Relaxed structures from a DFT study of W on Ta's site at the ⟨100⟩ edge dislocation in Ta (Im-3m)

They can include metastable forms and reference structures, such as a clean host or a free molecule. Learned potentials proposed many of the starting structures, and made any amorphous part.

The defect in the perfect supercell (Ta251W), relaxed in PBEsol with the first 46 atoms held:
252
Lattice="22.9729 0 0 11.4865 20.8855 0 0 0 9.2825" pbc="T T T"
Ta 11.487 2.321 0
Ta 11.487 6.962 0
Ta 6.564 9.283 0
Ta 9.846 9.283 0
Ta 13.127 9.283 0
Ta 18.05 11.603 0
Ta 21.332 11.603 0
Ta 24.614 11.603 0
Ta 22.973 13.924 0
Ta 22.973 18.565 0
Ta 11.487 0 2.321
Ta 11.487 4.641 2.321
Ta 9.846 6.962 2.321
Ta 13.127 6.962 2.321
Ta 8.205 9.283 2.321
Ta 11.487 9.283 2.321
Ta 14.768 9.283 2.321
Ta 19.691 11.603 2.321
Ta 22.973 11.603 2.321
Ta 26.255 11.603 2.321
Ta 21.332 13.924 2.321
Ta 24.614 13.924 2.321
Ta 22.973 16.244 2.321
Ta 11.487 2.321 4.641
Ta 11.487 6.962 4.641
Ta 6.564 9.283 4.641
Ta 9.846 9.283 4.641
Ta 13.127 9.283 4.641
Ta 18.05 11.603 4.641
Ta 21.332 11.603 4.641
Ta 24.614 11.603 4.641
Ta 22.973 13.924 4.641
Ta 22.973 18.565 4.641
Ta 11.487 0 6.962
Ta 11.487 4.641 6.962
Ta 9.846 6.962 6.962
Ta 13.127 6.962 6.962
Ta 8.205 9.283 6.962
Ta 11.487 9.283 6.962
Ta 14.768 9.283 6.962
Ta 19.691 11.603 6.962
Ta 22.973 11.603 6.962
Ta 26.255 11.603 6.962
Ta 21.332 13.924 6.962
Ta 24.614 13.924 6.962
Ta 22.973 16.244 6.962
W 0 0 0
Ta 3.297 0 0
Ta 6.563 0 0
Ta 9.845 0 0
Ta 13.129 0 0
Ta 16.41 0 0
Ta 19.676 0.001 0
Ta 1.614 2.284 0
Ta 4.92 2.32 0
Ta 8.206 2.321 0
Ta 14.768 2.321 0
Ta 18.054 2.32 0
Ta 21.358 2.283 0
Ta 3.276 4.633 0.001
Ta 6.562 4.64 0
Ta 9.845 4.641 0
Ta 13.129 4.641 0
Ta 16.412 4.639 0
Ta 19.697 4.633 0
Ta 22.973 4.634 -0.001
Ta 4.922 6.961 0
Ta 8.205 6.962 0
Ta 14.769 6.962 0
Ta 18.051 6.96 0.001
Ta 21.332 6.959 0
Ta 24.614 6.958 0
Ta 16.41 9.282 0
Ta 19.691 9.282 0
Ta 22.973 9.282 0
Ta 26.255 9.282 0
Ta 8.205 11.604 0
Ta 11.487 11.605 0
Ta 14.769 11.604 0
Ta 27.896 11.604 0
Ta 9.846 13.928 0
Ta 13.128 13.928 0
Ta 16.408 13.925 0
Ta 19.69 13.924 0
Ta 26.255 13.924 0
Ta 29.538 13.926 0.001
Ta 18.048 16.247 0
Ta 21.331 16.245 0
Ta 24.615 16.244 0
Ta 27.898 16.246 0
Ta 11.487 16.252 0.001
Ta 14.763 16.253 0.001
Ta 31.183 16.254 0
Ta 13.101 18.604 0
Ta 16.406 18.565 0
Ta 19.692 18.565 0
Ta 26.254 18.565 0
Ta 29.54 18.566 0
Ta 32.846 18.602 0.001
Ta 1.615 0.001 2.288
Ta 4.919 0 2.322
Ta 8.206 0 2.321
Ta 14.768 -0.001 2.322
Ta 18.055 0 2.322
Ta 21.357 0 2.288
Ta 3.275 2.317 2.319
Ta 6.56 2.319 2.32
Ta 9.846 2.321 2.321
Ta 13.129 2.321 2.321
Ta 16.413 2.319 2.32
Ta 19.697 2.316 2.318
Ta 22.973 2.331 2.333
Ta 4.92 4.639 2.319
Ta 8.203 4.641 2.321
Ta 14.771 4.641 2.321
Ta 18.054 4.639 2.32
Ta 21.332 4.641 2.317
Ta 24.613 4.641 2.317
Ta 6.563 6.961 2.32
Ta 16.41 6.961 2.321
Ta 19.692 6.96 2.32
Ta 22.973 6.958 2.321
Ta 26.255 6.96 2.32
Ta 18.05 9.282 2.321
Ta 21.332 9.281 2.32
Ta 24.614 9.281 2.32
Ta 27.896 9.282 2.32
Ta 6.564 11.604 2.321
Ta 9.846 11.605 2.32
Ta 13.128 11.605 2.32
Ta 16.409 11.604 2.321
Ta 8.205 13.926 2.321
Ta 11.487 13.928 2.322
Ta 14.768 13.926 2.32
Ta 18.049 13.925 2.321
Ta 27.897 13.925 2.32
Ta 9.846 16.245 2.318
Ta 13.128 16.246 2.318
Ta 16.406 16.247 2.319
Ta 19.689 16.245 2.321
Ta 26.257 16.245 2.321
Ta 29.54 16.247 2.32
Ta 11.487 18.554 2.334
Ta 14.762 18.57 2.318
Ta 18.047 18.567 2.32
Ta 21.332 18.564 2.321
Ta 24.614 18.564 2.321
Ta 27.899 18.567 2.32
Ta 31.184 18.569 2.319
Ta 0 0 4.642
Ta 3.27 0.002 4.641
Ta 6.56 0.001 4.641
Ta 9.846 0 4.642
Ta 13.128 0 4.641
Ta 16.413 0 4.641
Ta 19.703 -0.001 4.642
Ta 1.64 2.317 4.641
Ta 4.918 2.317 4.641
Ta 8.202 2.32 4.641
Ta 14.772 2.32 4.641
Ta 18.056 2.316 4.642
Ta 21.332 2.317 4.642
Ta 3.278 4.638 4.641
Ta 6.561 4.639 4.641
Ta 9.845 4.641 4.641
Ta 13.129 4.641 4.641
Ta 16.413 4.639 4.642
Ta 19.695 4.638 4.642
Ta 22.972 4.642 4.641
Ta 4.922 6.96 4.641
Ta 8.204 6.961 4.641
Ta 14.77 6.961 4.641
Ta 18.051 6.96 4.641
Ta 21.331 6.965 4.641
Ta 24.615 6.965 4.641
Ta 16.409 9.283 4.642
Ta 19.691 9.283 4.641
Ta 22.973 9.283 4.641
Ta 26.255 9.283 4.641
Ta 8.205 11.604 4.642
Ta 11.486 11.603 4.641
Ta 14.768 11.603 4.641
Ta 27.896 11.603 4.642
Ta 9.845 13.922 4.642
Ta 13.129 13.921 4.642
Ta 16.408 13.926 4.641
Ta 19.69 13.925 4.641
Ta 26.256 13.925 4.641
Ta 29.537 13.926 4.641
Ta 11.487 16.244 4.642
Ta 14.765 16.248 4.641
Ta 18.047 16.247 4.641
Ta 21.331 16.245 4.641
Ta 24.615 16.245 4.641
Ta 27.899 16.247 4.642
Ta 31.182 16.248 4.642
Ta 13.128 18.57 4.641
Ta 16.404 18.57 4.641
Ta 19.688 18.566 4.641
Ta 26.258 18.566 4.641
Ta 29.542 18.569 4.641
Ta 32.819 18.569 4.642
Ta 22.972 2.332 6.949
Ta 11.488 18.555 6.95
Ta 1.616 0.001 6.995
Ta 4.919 0.001 6.961
Ta 8.206 0.001 6.961
Ta 14.768 0 6.961
Ta 18.054 0 6.96
Ta 21.358 0 6.995
Ta 3.276 2.317 6.964
Ta 6.561 2.319 6.963
Ta 9.846 2.321 6.961
Ta 13.128 2.321 6.961
Ta 16.413 2.319 6.963
Ta 19.698 2.316 6.965
Ta 4.92 4.639 6.963
Ta 8.203 4.641 6.962
Ta 14.771 4.641 6.962
Ta 18.053 4.639 6.963
Ta 21.331 4.64 6.965
Ta 24.614 4.641 6.965
Ta 6.563 6.961 6.962
Ta 16.41 6.961 6.962
Ta 19.692 6.96 6.962
Ta 22.973 6.959 6.961
Ta 26.255 6.96 6.962
Ta 18.05 9.282 6.962
Ta 21.332 9.281 6.962
Ta 24.614 9.281 6.963
Ta 27.896 9.282 6.962
Ta 6.564 11.604 6.962
Ta 9.846 11.605 6.963
Ta 13.128 11.605 6.963
Ta 16.409 11.604 6.962
Ta 8.205 13.926 6.962
Ta 11.487 13.928 6.961
Ta 14.768 13.926 6.963
Ta 18.049 13.925 6.962
Ta 27.897 13.925 6.963
Ta 9.846 16.245 6.966
Ta 13.128 16.246 6.965
Ta 16.406 16.247 6.963
Ta 19.689 16.245 6.962
Ta 26.257 16.245 6.961
Ta 29.54 16.247 6.963
Ta 14.762 18.57 6.965
Ta 18.047 18.567 6.963
Ta 21.331 18.565 6.961
Ta 24.614 18.564 6.961
Ta 27.9 18.567 6.962
Ta 31.184 18.57 6.964
